First-principles data

| formula | space group | system | functional | remark | result |
|---|---|---|---|---|---|
| Co5Y2P2 | P4/mmm, No. 123 | (001) plane strained biaxially by +3%, remaining dimensions unchanged | PBEsol | - | average nearest-neighbor distance ⟨dNN⟩ 2.378 Å; d_min(P–first shell) 2.154 Å; largest P–ligand distance in the first coordination shell 2.154 Å |
| ordered AuInS1.5Te0.5 | C2, No. 5 | - | PBEsol | doubtful | average nearest-neighbor distance ⟨dNN⟩ 2.434 Å |
| CoTeBr | P3m1 | on the lattice of RhTeBr | r²SCAN+rVV10 | - | average nearest-neighbor distance ⟨dNN⟩ 2.549 Å; average nearest-neighbor distance at the 6-coordinate Co site 2.550 Å |
| YOBr | P4/nmm, No. 129 | using the SbOBr cell parameters | HSE06+D3 | - | average nearest-neighbor distance ⟨dNN⟩ 2.516 Å; average nearest-neighbor distance at the 4-coordinate Y site 2.204 Å |
| Ag2ZnSiO4 | Pc | +1.5% biaxial strain in the (010) plane, other dimensions held | r2SCAN | - | average nearest-neighbor distance ⟨dNN⟩ 1.866 Å; d_min(Ag–first shell) 2.354 Å; largest Ag–ligand distance in the first coordination shell 2.545 Å |
| Au3LuAs2 | C2/m, No. 12 | using the LaAu3As2 cell parameters | PBEsol | - | average nearest-neighbor distance ⟨dNN⟩ 2.577 Å; average nearest-neighbor distance at the 12-coordinate Lu site 3.210 Å |
| FeMnGe2 | P4/mmm, No. 123 | using the MnFeSi2 cell parameters | PBEsol | - | average nearest-neighbor distance ⟨dNN⟩ 2.381 Å; average nearest-neighbor distance at the 8-coordinate Ge site 2.381 Å |
| Ni2PdPtFe6 | P4mm, No. 99 | (001) plane strained biaxially by -4.5%, remaining dimensions unchanged | PBEsol | - | average nearest-neighbor distance ⟨dNN⟩ 2.424 Å; d_min(Ni–first shell) 2.412 Å; largest Ni–ligand distance in the first coordination shell 2.530 Å |
| ordered Al0.5Ga1.5Sn2O7 | P1, No. 1 | using the AlGa3Ge4O14 cell parameters | PBEsol | - | average nearest-neighbor distance ⟨dNN⟩ 1.872 Å; average nearest-neighbor distance at the 4-coordinate Sn site 1.988 Å |
| ordered Mg0.25Hg0.75Se | Pc, No. 7 | ε = +2% along [001], all other strain components zero | r2SCAN | - | average nearest-neighbor distance ⟨dNN⟩ 2.643 Å; d_min(Hg–first shell) 2.684 Å; largest Hg–ligand distance in the first coordination shell 2.709 Å |
| SrP2PtO6 | R-3, No. 148 | using the SrB2PtO6 cell parameters | r2SCAN | - | average nearest-neighbor distance ⟨dNN⟩ 1.742 Å; average nearest-neighbor distance at the 3-coordinate P site 1.590 Å |
| wurtzite CdS | P63mc | +1.5% shear strain between [0001] and [11-20] | HSE06 | - | average nearest-neighbor distance ⟨dNN⟩ 2.548 Å; d_min(Cd–first shell) 2.548 Å; largest Cd–ligand distance in the first coordination shell 2.556 Å |
| Ag3FeF7 | Cmmm, No. 65 | +5.4% [100]/[001] shear strain | r2SCAN | - | average nearest-neighbor distance ⟨dNN⟩ 2.069 Å; d_min(Fe–first shell) 1.919 Å; largest Fe–ligand distance in the first coordination shell 1.952 Å |
| Sn7Se5Te2 | R-3m, No. 166 | +2.25% [0001]/[1-100] shear strain | r2SCAN | - | average nearest-neighbor distance ⟨dNN⟩ 3.031 Å; d_min(Te–first shell) 3.138 Å; largest Te–ligand distance in the first coordination shell 3.183 Å |
| ZrSrO3 | Pnma, No. 62 | ε = +2.4% along [100], all other strain components zero | HSE06 | - | average nearest-neighbor distance ⟨dNN⟩ 2.190 Å; d_min(O–first shell) 2.094 Å; largest O–ligand distance in the first coordination shell 2.122 Å |
| Pt2PdSb2 | R-3m, No. 166 | ε = +2% along [11-20], all other strain components zero | r2SCAN | - | average nearest-neighbor distance ⟨dNN⟩ 2.662 Å; d_min(Sb–first shell) 2.630 Å; largest Sb–ligand distance in the first coordination shell 2.846 Å |
| MoWY2Ge2C | Cm, No. 8 | using the Y2WMoSi2C cell parameters | r2SCAN | - | average nearest-neighbor distance ⟨dNN⟩ 2.309 Å; average nearest-neighbor distance at the 4-coordinate Ge site 2.553 Å |
| Sb2O3 | Pccn, No. 56 | ε = -2.25% along [001], all other strain components zero | PBEsol | - | average nearest-neighbor distance ⟨dNN⟩ 2.019 Å; d_min(Sb–first shell) 2.007 Å; largest Sb–ligand distance in the first coordination shell 2.070 Å |
| AlBiO3 | R3c, No. 161 | using the BiFeO3 cell parameters | PBEsol | - | average nearest-neighbor distance ⟨dNN⟩ 1.986 Å; average nearest-neighbor distance at the 6-coordinate Al site 1.986 Å |
| NbS3-I | P-1, No. 2 | (001) plane strained biaxially by +1.6%, remaining dimensions unchanged | HSE06+D3 | - | average nearest-neighbor distance ⟨dNN⟩ 2.231 Å; d_min(S–first shell) 1.989 Å; largest S–ligand distance in the first coordination shell 2.681 Å |
| SrSiCl6 | Fm-3m, No. 225 | using the BaSiCl6 cell parameters | HSE06 | - | average nearest-neighbor distance ⟨dNN⟩ 2.330 Å; average nearest-neighbor distance at the 6-coordinate Sr site 3.023 Å |
| Ga2Rh3Mn | P-3m1, No. 164 | udud magnetic order | PBEsol | - | average nearest-neighbor distance ⟨dNN⟩ 2.566 Å |
| NbAs | I41md, No. 109 | ε = -2.25% along [110], all other strain components zero | r2SCAN | - | average nearest-neighbor distance ⟨dNN⟩ 2.581 Å; d_min(As–first shell) 2.581 Å; largest As–ligand distance in the first coordination shell 2.632 Å |
| NiRuVHf | P4mm, No. 99 | using the HfTiRuNi cell parameters | PBEsol | - | average nearest-neighbor distance ⟨dNN⟩ 2.623 Å; average nearest-neighbor distance at the 8-coordinate V site 2.583 Å |